sX-LDA predicts that CdRb$_{2}$F$_{4}$ [I4/mmm] has a calculated direct gap E$_{g}$,dir of 6.956 eV.
HSE06+D3(BJ) gives a two-dimensional crystal of Mo$_{3}$W$_{2}$S$_{9}$Se [Cm] (1 monolayer) a calculated direct gap E$_{g}$,dir of 2.167 eV and a hole effective mass (harmonic mean over directions) of 0.438 m0.
HISS gives the (100) surface of Rb2CdF2Cl2 [I4/mmm] (4.6 Å film) a calculated direct gap E$_{g}$,dir of 6.281 eV.
LDA gives AlYMgGe$_{2}$(11$\bar{2}$0) surface [P3m1] (4.2 Å thick) a calculated direct gap E$_{g}$,dir of 0.804 eV.